First-principles data

| formula | space group | functional | resistivity at 300 K of a square wire 8 nm wide, with spin-orbit coupling [μΩ cm] |
|---|---|---|---|
| CaMgPd | Pnma | DFT (PBEsol) | 19.4 |
| Bi1 Ga1 Pb1 | I4mm, tetragonal | DFT (PBEsol) | 50.8 |
| Ta8Ir | I4/mmm | DFT (PBEsol) | 19.1 |
| La3Bi2Te | Immm | DFT (PBEsol) | 46.0 |